Computed values

PBEsol run on Zr3PtCu2Al3 intermetallic (space group P-62m), (10-10) facet, 22.7 Å film finished: surface energy γ = 2.29 J/m²
r²SCAN run on (11-20) diiron silicide surface (space group P-3m1), 5.8 Å film (remark: doubtful: it includes the strain energy of another functional's geometry) finished: surface energy γ = 1.97 J/m²
PBEsol run on MgGa5 intermetallic (space group C2/m), (110) facet, 3.7 Å film finished: surface energy γ = 0.81 J/m²
PET-MAD-S 1.6 (machine-learned potential) run on AgCd2AlS4 (silver cadmium aluminum sulfide) (space group I-42m), (100) facet, 14.3 Å film finished: surface energy γ = 0.70 J/m²
SG4 run on Nb2IrCo3 intermetallic (space group P6_3/mmc), (10-10) facet, 4.1 Å film (remark: doubtful: it includes the strain energy of another functional's geometry) finished: surface energy γ = 2.89 J/m²
r²SCAN run on (110) ordered MgIn0.75Ga0.25 surface (space group P4/mmm), 9.1 Å film finished: surface energy γ = 0.66 J/m²
PBEsol run on (010) C1 Ge6 Si1 surface (space group Cm), 7.5 Å film finished: surface energy γ = 0.79 J/m²
LDA run on CoTi2S4 (cobalt titanium sulfide) (space group C2/m), (001) facet, 5.1 Å film (remark: doubtful: it includes the strain energy of another functional's geometry) finished: surface energy γ = 1.77 J/m²
BEEF-vdW run on Sc4PtIn3 intermetallic (space group P4/mmm), (110) facet, 11.4 Å film (remark: doubtful: it includes the strain energy of another functional's geometry) finished: surface energy γ = 0.99 J/m²
LDA run on WCoPt intermetallic (space group Imm2), (110) facet, 10.9 Å film (remark: doubtful: it includes the strain energy of another functional's geometry) finished: surface energy γ = 2.74 J/m²
HSE03 run on Rh2Pt3 intermetallic (space group I4/mmm), (101) facet, 8.1 Å film (remark: doubtful: it includes the strain energy of another functional's geometry) finished: surface energy γ = 2.19 J/m²
HSE06 run on TaW2Mo4 (space group Cm), (010) surface, 4.7 Å film (remark: doubtful: it includes the strain energy of another functional's geometry) finished: surface energy γ = 3.93 J/m²
HSE06 run on NiSbAs (space group Pmn21), (110) surface, 8.9 Å film (remark: doubtful: it includes the strain energy of another functional's geometry) finished: surface energy γ = 0.59 J/m²
PBEsol run on (100) Bi1 C1 Y3 surface (space group P4/mbm), 6.9 Å film finished: surface energy γ = 1.12 J/m²
r2SCAN+SOC run on NbW2Mo4 (space group I4mm), (110) surface, 11.1 Å film (remark: doubtful: it includes the strain energy of another functional's geometry) finished: surface energy γ = 3.12 J/m²
PBEsol run on (001) Br4 Cl2 Ir1 K2 surface (space group C2/m), 17.5 Å film finished: surface energy γ = 0.09 J/m²